Within PET-OMAD-S (machine-learned potential), ZnCd4In2S8 (I-4m2) is found to have an elastic stiffness c44 of 28.27 GPa, a largest normal-mode wavenumber at the simulation cell's Brillouin-zone center of 323.8 cm⁻¹, an energy of mixing ΔE_mix (reference states: Zn5In2S8 and Cd5In2S8, both in space group I-4m2) of 3.993 meV/atom, a Poisson's ratio (Hill) of 0.320, a longitudinal acoustic velocity (polycrystalline average) of 3.934 km/s and a transverse acoustic velocity vT in polycrystalline form of 2.025 km/s. Within PET-OMat-S (machine-learned potential), YPt4In (F-43m) is found to have a V/N of 18.6 Å³/atom. Within DFT-LDA, MgLaY (I4mm) is found to have a mean density of states in a window of roughly ±0.4 eV centred on EF of 1.184 states/eV per atom. SnS (tin monosulfide) (P3m1) was studied in mBEEF (remark: doubtful: it includes the strain energy of another functional's geometry), where its E_f equals -0.32 eV per atom. Experiment gives SnS (Pnma) a formation enthalpy of -100 kJ/mol (298 K). SnGeSSe (R3m) was studied in PET-OMAD-S (machine-learned potential), where its bulk modulus K equals 46 GPa. delafossite YCuO2 (R-3m) was studied in r2SCAN meta-GGA (remark: without LO-TO splitting), where its highest Γ-point phonon frequency equals 679 cm⁻¹. Within r2SCAN meta-GGA, La2Rh (P-3m1) (remark: without LO-TO splitting) is found to have a highest Γ-point phonon frequency of 131 cm⁻¹. Within PET-OMat-S (machine-learned potential), NbMo2In9 (Fmmm) is found to have an arithmetic mean of the Voigt and Reuss shear moduli of 34.38 GPa, a Young's modulus (Voigt–Reuss–Hill average) of 90.83 GPa, a largest normal-mode wavenumber at the simulation cell's Brillouin-zone center of 178.2 cm⁻¹, an energy of mixing ΔE_mix (reference states: MoIn3 and NbIn3, both in space group I4/mmm) of 0.985 meV/atom, a Poisson's ratio (Hill) of 0.321 and a longitudinal acoustic velocity (polycrystalline average) of 3.866 km/s. Within HSE06 hybrid DFT, La2RuRhGe2 (P-4m2) is found to have a calculated band gap of 0.00 eV. ScAu2Sn (I4/mmm) was studied in PET-OMAD-S (machine-learned potential) (remark: doubtful), where its E_f equals -0.62 eV per atom. Within MACE-MPA-0 (machine-learned potential), MgHgZn3Se5 (R3m) (remark: without LO-TO splitting) is found to have a highest Γ-point phonon frequency of 296 cm⁻¹. LuSeCl (F-43m) was studied in SevenNet-0+D3(BJ) (machine-learned potential), where its E_f equals -2.00 eV per atom.